DFT results

compound & system & theory & remark & reaction energy before product desorption, relative to the separated reactants [eV] \\
\hline
clean Mo(110) surface & reaction MoCl5 → MoCl4* + Cl* at a full inhibitor layer of bis(dimethylamino)dimethylsilane (bound by SiMe2(NMe2)2 → SiC6H17N2* + ½ H2; 2.0 per nm²), less one molecule per cell,, 1.54 nm² cell & r2SCAN+rVV10 & not checked against measurements; other bonds change too & -7.25 \\